DFT results

compound; symmetry; theory; bulk modulus B_0 [GPa]
PdCu2Sn4; R-3m, rhombohedral; DFT-HSE06; 81
SrHg2O3; Immm, orthorhombic; MACE-MPA-0 (machine-learned potential); 86
Na3Eu2BiS6; C2/m, monoclinic; DFT-PBEsol; 42
Zr3ZnAl2; P4/mmm, tetragonal; DFT-PBEsol; 110
Ca2PdCuP2; P-6m2, hexagonal; DFT-PBEsol; 85
KNaMg2As2; P4mm, tetragonal; PET-OMat-S (machine-learned potential); 27
Sn3PtO8; Immm, orthorhombic; DFT-r2SCAN; 219
ScRhNiLi; F-43m; DFT-HSE06; 111